First-principles data

Si3Ge (P-4m2) with P on 2.08% of the Si sites (7.5×10²⁰ cm⁻³) (ordered alloy, periodic array of neutral dopants, site beside 4 Si, at the undoped r2SCAN lattice, site symmetry -42m, no spin-orbit coupling) was studied in LAK on r2SCAN geometries (remark: not checked against measurements; another form is close in energy, and other methods may prefer it), where its energy of the conduction valley at 0.33 of the way from Γ to Z relative to the band edge (undoped host) equals 0.156 eV and its change on doping in the energy of the conduction valley at 0.33 of the way from Γ to Z relative to the band edge equals -0.039 eV.